Calculated properties

| compound | case | functional | remark | net Co GPC at 300 °C [atoms/nm²] | net Si GPC at 300 °C [atoms/nm²] |
|---|---|---|---|---|---|
| thermal-mode ALD of CoSi2, step 1 Co2(CO)8, step 2 SiH3N(CH3)2, on the CoSi2(110) growth surface with both Co and Si in the terminating layer | doses: 10 Pa for 2 s then 100 Pa for 10 s, with 5 s purges | a mean-field microkinetic model on rev-vdW-DF2 (worse than guessing on published processes) | this model missed its lab check; growth from the precursor alone may be false; the model has no sink for the precursor's carbon, so any that stays limits growth; saturation is unsure, as dense layers rebuild the surface; unlimited, CVD-like growth from an endless supply of gas, with solid C favoured; the amount may depend on the film's assumed reach; the cycles swing, perhaps falsely, and their mean is taken | 10 | 20 |